Relaxed structures from a DFT study of Bi on As's site at the As core of the Lomer edge dislocation in GaAs (F-43m)

They can include metastable forms and reference structures, such as a clean host or a free molecule. Learned potentials proposed many of the starting structures, and made any amorphous part.

The defect in the dipole's cell (As279BiGa280, charge +2), relaxed in r2SCAN:
560
Lattice="19.9079 -20.1493 -2.0116 19.9108 20.1493 1.9971 0 0 16.0337" pbc="T T T"
Ga 19.949 -18.002 -0.009
As 22.043 -16.567 -0.012
As 18.077 -16.503 -0.011
Ga 24.435 -12.294 -0.013
Ga 20.449 -12.249 -0.012
Ga 16.554 -12.135 -0.01
Ga 12.637 -11.969 -0.007
As 26.51 -10.896 -0.011
As 22.46 -10.815 -0.012
As 10.619 -10.663 -0.005
As 14.644 -10.669 -0.01
As 18.539 -10.75 -0.011
Ga 8.623 -6.669 -0.001
Ga 12.604 -6.67 -0.009
Ga 16.507 -6.56 -0.01
Ga 20.366 -6.478 -0.01
Ga 24.347 -6.472 -0.011
Ga 28.322 -6.488 -0.011
Ga 32.736 -6.491 -0.011
As 10.617 -5.362 -0.004
As 6.72 -5.222 -0.001
As 14.511 -5.22 -0.007
As 18.359 -5.032 -0.008
As 22.303 -5.022 -0.009
As 26.308 -4.978 -0.011
As 34.746 -4.979 -0.012
Bi 30.528 -4.862 -0.011
Ga 9.392 -1.243 -0.005
Ga 11.826 -1.246 -0.001
Ga 5.545 -0.823 -0.002
Ga 15.68 -0.823 -0.005
Ga 1.534 -0.741 -0.002
Ga 19.699 -0.741 -0.007
Ga 23.736 -0.695 -0.008
Ga 37.32 -0.694 -0.015
Ga 27.824 -0.604 -0.01
Ga 33.235 -0.602 -0.013
As 19.553 -19.4 1.995
Ga 18.297 -15.089 1.994
Ga 22.26 -15.145 1.993
As 20.333 -13.67 1.992
As 24.348 -13.747 1.992
As 16.481 -13.509 1.995
Ga 18.543 -9.359 1.994
Ga 22.462 -9.371 1.994
Ga 26.489 -9.425 2.01
Ga 10.617 -9.322 1.999
Ga 14.639 -9.325 1.994
As 8.607 -8.009 2.003
As 12.63 -8.01 1.996
As 16.589 -7.927 1.994
As 20.479 -7.899 1.994
As 24.466 -7.935 1.993
As 28.487 -7.916 2.016
Ga 10.606 -4.033 2
Ga 6.831 -3.862 2.005
Ga 14.39 -3.861 1.996
Ga 18.168 -3.624 1.996
Ga 22.137 -3.593 1.997
Ga 26.224 -3.521 2
Ga 34.832 -3.521 1.999
As 8.783 -2.518 1.997
As 12.439 -2.519 2.006
As 5.109 -2.213 2.002
As 16.117 -2.211 2
As 20.054 -2.143 1.998
As 24.063 -2.112 1.997
As 36.991 -2.112 1.99
As 28.202 -1.983 2.021
As 32.855 -1.982 2.018
Ga 8.185 1.904 1.999
Ga 13.037 1.901 2.003
Ga 4.054 2.096 2.001
Ga 17.175 2.093 2.001
Ga 21.195 2.146 1.998
Ga 25.131 2.216 1.996
Ga 35.928 2.218 1.988
Ga 28.798 2.691 1.997
Ga 32.262 2.693 1.996
As 10.615 3.098 2.001
As 6.242 3.46 1.998
As 14.989 3.453 2.005
As 19.099 3.577 2.003
As 23.07 3.643 2
As 26.774 3.942 1.996
As 34.285 3.944 1.991
As 30.529 4.291 1.993
Ga 8.599 7.709 2
Ga 12.637 7.708 2.001
Ga 16.708 7.852 2.003
Ga 20.696 7.896 2.002
Ga 24.592 8.012 1.998
Ga 28.511 8.18 1.994
As 10.618 9.228 2.001
As 14.635 9.252 2.001
As 18.685 9.329 2.002
As 22.606 9.396 2
As 26.504 9.48 1.998
Ga 24.635 13.586 1.999
Ga 16.8 13.676 2
Ga 20.779 13.67 1.999
As 18.842 15.125 1.998
As 22.785 15.114 1.997
Ga 30.529 -3.225 2.125
Ga 19.95 -18.001 4
As 22.044 -16.567 3.997
As 18.08 -16.5 4
Ga 24.431 -12.299 4.001
Ga 20.448 -12.249 3.997
Ga 16.554 -12.135 3.999
Ga 12.637 -11.967 4.001
As 26.506 -10.907 4.009
As 22.46 -10.816 3.997
As 10.619 -10.663 4.003
As 14.644 -10.668 3.999
As 18.54 -10.749 3.998
Ga 8.621 -6.669 4.008
Ga 12.605 -6.669 3.999
Ga 16.514 -6.56 3.998
Ga 20.383 -6.476 3.998
Ga 24.386 -6.473 3.996
Ga 28.471 -6.375 3.999
Ga 32.586 -6.374 3.999
As 10.617 -5.363 4.004
As 6.716 -5.223 4.008
As 14.515 -5.221 4.001
As 18.369 -5.033 4
As 22.328 -5.025 3.999
As 26.36 -4.975 4.001
As 34.696 -4.975 4
As 30.528 -4.839 4.028
Ga 9.392 -1.243 4.004
Ga 11.826 -1.246 4.008
Ga 5.545 -0.824 4.006
Ga 15.679 -0.823 4.004
Ga 1.536 -0.74 4.008
Ga 19.697 -0.74 4.003
Ga 23.732 -0.695 4.002
Ga 37.324 -0.694 3.995
Ga 27.793 -0.591 4.015
Ga 33.266 -0.589 4.012
As 7.743 0.522 4.002
As 13.484 0.518 4.01
As 3.672 0.695 4.005
As 17.559 0.692 4.006
As 21.591 0.748 4.003
As 25.611 0.839 4.009
As 35.446 0.841 4.001
As 29.286 1.355 4.001
As 31.774 1.357 4.001
Ga 10.617 4.628 4.005
Ga 6.406 4.903 4.003
Ga 14.825 4.899 4.008
Ga 18.881 5 4.006
Ga 22.85 5.057 4.004
Ga 26.682 5.313 4
Ga 34.378 5.315 3.995
Ga 30.53 5.588 3.998
As 8.583 6.204 4.005
As 12.651 6.203 4.006
As 16.794 6.397 4.009
As 20.812 6.474 4.007
As 24.667 6.638 4.002
As 28.519 6.848 3.999
As 32.54 6.849 3.995
Ga 10.619 10.732 4.002
Ga 14.657 10.724 4.022
Ga 18.684 10.775 4.007
Ga 22.602 10.788 4.005
Ga 26.506 10.824 4.002
As 12.658 12.233 4.029
As 16.68 12.213 4.005
As 20.665 12.247 4.004
As 24.556 12.22 4.003
Ga 22.971 16.524 4.002
Ga 19.008 16.555 4.003
As 21.088 18.006 4.001
As 19.55 -19.401 6.003
Ga 18.3 -15.086 6.002
Ga 22.26 -15.146 6.003
As 20.335 -13.668 6.001
As 24.347 -13.749 6.004
As 16.481 -13.509 6.003
Ga 18.546 -9.357 6.002
Ga 22.467 -9.37 6.001
Ga 26.506 -9.4 6.002
Ga 10.617 -9.322 6.007
Ga 14.64 -9.324 6.002
As 8.606 -8.009 6.012
As 12.631 -8.01 6.004
As 16.591 -7.926 6.003
As 20.484 -7.898 6.002
As 24.473 -7.931 6.002
As 28.515 -7.879 6.001
Ga 10.606 -4.033 6.008
Ga 6.83 -3.863 6.013
Ga 14.391 -3.862 6.004
Ga 18.171 -3.624 6.004
Ga 22.142 -3.595 6.004
Ga 26.231 -3.516 6.004
Ga 34.826 -3.515 6.003
Ga 30.53 -3.36 6.022
As 8.783 -2.519 6.005
As 12.439 -2.52 6.014
As 5.107 -2.214 6.01
As 16.119 -2.212 6.008
As 20.058 -2.145 6.006
As 24.066 -2.113 6.005
As 36.988 -2.113 5.999
As 28.224 -2.012 6.004
As 32.832 -2.011 6.001
Ga 8.185 1.903 6.007
Ga 13.037 1.901 6.012
Ga 4.054 2.096 6.01
Ga 17.175 2.093 6.01
Ga 21.194 2.146 6.008
Ga 25.126 2.22 6.012
Ga 35.933 2.222 6.003
Ga 28.798 2.693 6.003
Ga 32.262 2.695 6.002
As 10.615 3.098 6.01
As 6.242 3.459 6.007
As 14.988 3.453 6.014
As 19.099 3.578 6.012
As 23.067 3.646 6.011
As 26.774 3.943 6.005
As 34.286 3.945 6
As 30.529 4.293 6.003
Ga 8.603 7.708 6.011
Ga 12.634 7.708 6.012
Ga 16.712 7.847 6.017
Ga 20.696 7.896 6.01
Ga 24.592 8.013 6.007
Ga 28.511 8.181 6.002
As 10.619 9.233 6.011
As 14.639 9.241 6.021
As 18.685 9.328 6.012
As 22.606 9.396 6.009
As 26.504 9.48 6.006
Ga 24.628 13.587 6.008
Ga 16.762 13.675 6.008
Ga 20.762 13.671 6.008
As 18.817 15.123 6.006
As 22.774 15.113 6.006
Ga 19.949 -18.003 8.007
As 22.042 -16.57 8.004
As 18.079 -16.5 8.004
Ga 24.438 -12.29 8.004
Ga 20.45 -12.248 8.006
Ga 16.555 -12.134 8.007
Ga 12.638 -11.967 8.01
As 26.516 -10.89 8.006
As 22.462 -10.814 8.005
As 10.619 -10.662 8.012
As 14.645 -10.668 8.007
As 18.541 -10.749 8.007
Ga 8.621 -6.668 8.016
Ga 12.606 -6.669 8.008
Ga 16.515 -6.559 8.007
Ga 20.385 -6.476 8.007
Ga 24.39 -6.47 8.006
Ga 28.474 -6.382 8.006
Ga 32.583 -6.382 8.006
As 10.617 -5.363 8.013
As 6.715 -5.223 8.016
As 14.515 -5.221 8.01
As 18.371 -5.034 8.008
As 22.33 -5.025 8.008
As 26.364 -4.974 8.006
As 34.691 -4.975 8.005
As 30.528 -4.857 8.006
Ga 9.392 -1.244 8.012
Ga 11.826 -1.246 8.015
Ga 5.544 -0.825 8.014
Ga 15.68 -0.824 8.011
Ga 1.533 -0.742 8.015
Ga 19.7 -0.742 8.01
Ga 23.737 -0.695 8.008
Ga 37.319 -0.694 8.002
Ga 27.822 -0.613 8.007
Ga 33.236 -0.612 8.004
As 7.742 0.52 8.01
As 13.485 0.517 8.018
As 3.67 0.694 8.013
As 17.561 0.691 8.014
As 21.594 0.747 8.011
As 25.625 0.829 8.009
As 35.432 0.831 8.001
As 29.286 1.353 8.005
As 31.774 1.355 8.005
Ga 10.617 4.627 8.015
Ga 6.407 4.903 8.012
Ga 14.824 4.899 8.017
Ga 18.882 4.999 8.016
Ga 22.847 5.061 8.013
Ga 26.683 5.315 8.008
Ga 34.377 5.317 8.003
Ga 30.53 5.592 8.005
As 8.585 6.204 8.015
As 12.65 6.203 8.016
As 16.795 6.395 8.02
As 20.81 6.475 8.015
As 24.667 6.638 8.011
As 28.519 6.851 8.007
As 32.54 6.852 8.003
Ga 10.619 10.743 8.013
Ga 14.64 10.749 8.014
Ga 18.679 10.776 8.014
Ga 22.599 10.789 8.013
Ga 26.505 10.825 8.011
As 16.674 12.216 8.013
As 20.661 12.248 8.012
As 24.554 12.22 8.012
As 12.631 12.27 8.012
Ga 22.968 16.523 8.01
Ga 19.003 16.554 8.011
As 21.085 18.004 8.008
As 19.552 -19.4 10.011
Ga 18.297 -15.089 10.01
Ga 22.259 -15.147 10.007
As 20.333 -13.671 10.008
As 24.347 -13.749 10.004
As 16.481 -13.51 10.011
Ga 18.546 -9.357 10.011
Ga 22.467 -9.37 10.009
Ga 26.506 -9.4 10.009
Ga 10.617 -9.322 10.016
Ga 14.64 -9.324 10.011
As 8.606 -8.009 10.021
As 12.631 -8.01 10.013
As 16.591 -7.926 10.012
As 20.484 -7.898 10.011
As 24.473 -7.931 10.01
As 28.515 -7.879 10.011
Ga 10.606 -4.033 10.017
Ga 6.83 -3.863 10.022
Ga 14.391 -3.862 10.012
Ga 18.171 -3.624 10.012
Ga 22.142 -3.595 10.012
Ga 26.231 -3.516 10.009
Ga 34.826 -3.515 10.006
Ga 30.53 -3.36 9.989
As 8.783 -2.519 10.014
As 12.439 -2.52 10.022
As 5.107 -2.214 10.018
As 16.119 -2.212 10.016
As 20.058 -2.145 10.014
As 24.066 -2.113 10.012
As 36.988 -2.113 10.006
As 28.224 -2.012 10.01
As 32.832 -2.011 10.007
Ga 8.185 1.902 10.015
Ga 13.037 1.9 10.02
Ga 4.054 2.095 10.017
Ga 17.175 2.092 10.017
Ga 21.195 2.144 10.014
Ga 25.127 2.22 10.008
Ga 35.932 2.222 9.999
Ga 28.798 2.692 10.008
Ga 32.262 2.695 10.007
As 10.615 3.096 10.018
As 6.242 3.458 10.014
As 14.988 3.452 10.021
As 19.101 3.575 10.019
As 23.068 3.646 10.015
As 26.774 3.943 10.01
As 34.286 3.945 10.006
As 30.529 4.293 10.007
Ga 8.604 7.713 10.017
Ga 12.632 7.713 10.018
Ga 16.705 7.856 10.02
Ga 20.694 7.897 10.019
Ga 24.591 8.013 10.015
Ga 28.511 8.182 10.012
As 10.619 9.238 10.018
As 14.629 9.258 10.018
As 18.682 9.33 10.019
As 22.604 9.397 10.017
As 26.503 9.481 10.015
Ga 24.627 13.587 10.016
Ga 16.758 13.678 10.017
Ga 20.76 13.671 10.016
As 18.815 15.122 10.015
As 22.772 15.112 10.014
Ga 19.949 -18.002 12.015
As 22.043 -16.567 12.012
As 18.077 -16.503 12.014
Ga 24.43 -12.299 12.007
Ga 20.448 -12.25 12.013
Ga 16.554 -12.136 12.015
Ga 12.637 -11.969 12.018
As 26.506 -10.907 12.002
As 22.459 -10.816 12.012
As 10.619 -10.663 12.02
As 14.644 -10.669 12.015
As 18.539 -10.75 12.014
Ga 8.621 -6.668 12.025
Ga 12.605 -6.669 12.016
Ga 16.514 -6.559 12.015
Ga 20.383 -6.476 12.015
Ga 24.386 -6.473 12.016
Ga 28.471 -6.375 12.013
Ga 32.586 -6.375 12.012
As 10.617 -5.363 12.021
As 6.716 -5.222 12.025
As 14.515 -5.221 12.018
As 18.369 -5.033 12.017
As 22.328 -5.025 12.016
As 26.36 -4.975 12.012
As 34.696 -4.975 12.01
As 30.528 -4.839 11.983
Ga 9.392 -1.244 12.02
Ga 11.826 -1.246 12.023
Ga 5.545 -0.824 12.022
Ga 15.679 -0.824 12.02
Ga 1.536 -0.741 12.023
Ga 19.697 -0.741 12.017
Ga 23.732 -0.695 12.015
Ga 37.324 -0.695 12.009
Ga 27.794 -0.591 11.999
Ga 33.266 -0.589 11.995
As 7.743 0.521 12.018
As 13.484 0.517 12.026
As 3.672 0.694 12.021
As 17.559 0.692 12.022
As 21.591 0.748 12.019
As 25.612 0.838 12.01
As 35.446 0.841 12.002
As 29.286 1.354 12.01
As 31.774 1.357 12.009
Ga 10.617 4.626 12.021
Ga 6.407 4.903 12.019
Ga 14.825 4.899 12.023
Ga 18.883 4.998 12.021
Ga 22.85 5.057 12.02
Ga 26.682 5.313 12.015
Ga 34.378 5.315 12.01
Ga 30.53 5.588 12.012
As 8.584 6.204 12.019
As 12.65 6.203 12.021
As 16.795 6.394 12.02
As 20.812 6.473 12.023
As 24.667 6.637 12.019
As 28.519 6.848 12.015
As 32.54 6.849 12.011
Ga 10.619 10.743 12.022
Ga 14.641 10.749 12.022
Ga 18.679 10.776 12.023
Ga 22.599 10.789 12.022
Ga 26.505 10.825 12.019
As 16.674 12.216 12.021
As 20.661 12.248 12.021
As 24.554 12.22 12.02
As 12.631 12.27 12.023
Ga 22.968 16.523 12.019
Ga 19.003 16.554 12.019
As 21.085 18.004 12.017
Ga 30.53 -3.225 13.887
As 19.55 -19.4 14.02
Ga 18.297 -15.089 14.019
Ga 22.26 -15.145 14.017
As 20.333 -13.67 14.017
As 24.348 -13.747 14.016
As 16.48 -13.51 14.02
Ga 18.543 -9.359 14.018
Ga 22.461 -9.371 14.016
Ga 26.489 -9.425 14.001
Ga 10.617 -9.323 14.024
Ga 14.639 -9.325 14.019
As 8.607 -8.01 14.029
As 12.63 -8.01 14.021
As 16.588 -7.927 14.02
As 20.479 -7.899 14.019
As 24.466 -7.935 14.018
As 28.487 -7.916 13.995
Ga 10.606 -4.033 14.025
Ga 6.831 -3.862 14.03
Ga 14.39 -3.861 14.021
Ga 18.168 -3.624 14.02
Ga 22.137 -3.593 14.019
Ga 26.225 -3.521 14.013
Ga 34.832 -3.521 14.011
As 8.783 -2.518 14.022
As 12.439 -2.519 14.031
As 5.109 -2.213 14.026
As 16.117 -2.212 14.024
As 20.054 -2.143 14.022
As 24.064 -2.112 14.02
As 36.99 -2.112 14.015
As 28.202 -1.983 13.993
As 32.855 -1.981 13.99
Ga 8.185 1.903 14.023
Ga 13.037 1.901 14.028
Ga 4.054 2.096 14.026
Ga 17.176 2.093 14.025
Ga 21.195 2.146 14.023
Ga 25.131 2.216 14.023
Ga 35.928 2.218 14.014
Ga 28.798 2.691 14.014
Ga 32.262 2.693 14.013
As 10.615 3.098 14.026
As 6.242 3.459 14.022
As 14.989 3.453 14.029
As 19.099 3.577 14.027
As 23.07 3.643 14.025
As 26.774 3.942 14.019
As 34.285 3.944 14.015
As 30.529 4.291 14.016
Ga 8.603 7.708 14.023
Ga 12.634 7.708 14.024
Ga 16.712 7.847 14.022
Ga 20.697 7.895 14.026
Ga 24.593 8.012 14.023
Ga 28.511 8.18 14.019
As 10.619 9.233 14.024
As 14.639 9.241 14.015
As 18.685 9.328 14.026
As 22.606 9.395 14.025
As 26.505 9.479 14.023
Ga 24.628 13.587 14.025
Ga 16.762 13.675 14.026
Ga 20.762 13.671 14.025
As 18.817 15.123 14.023
As 22.774 15.113 14.023
As 7.743 0.522 16.027
As 13.484 0.518 16.035
As 3.671 0.695 16.03
As 17.56 0.692 16.031
As 21.593 0.748 16.028
As 25.625 0.828 16.026
As 35.434 0.831 16.018
As 29.287 1.359 16.022
As 31.773 1.361 16.022
Ga 10.617 4.628 16.03
Ga 6.406 4.903 16.027
Ga 14.825 4.899 16.032
Ga 18.881 5 16.031
Ga 22.849 5.057 16.029
Ga 26.683 5.312 16.024
Ga 34.377 5.314 16.019
Ga 30.53 5.587 16.022
As 8.583 6.204 16.029
As 12.651 6.203 16.03
As 16.794 6.397 16.032
As 20.812 6.473 16.031
As 24.668 6.636 16.027
As 28.52 6.848 16.024
As 32.539 6.848 16.02
Ga 10.619 10.732 16.033
Ga 14.657 10.724 16.014
Ga 18.684 10.774 16.03
Ga 22.602 10.787 16.029
Ga 26.506 10.824 16.027
As 12.658 12.233 16.006
As 16.68 12.212 16.03
As 20.666 12.247 16.029
As 24.556 12.219 16.028
Ga 22.971 16.524 16.026
Ga 19.008 16.555 16.026
As 21.088 18.005 16.024
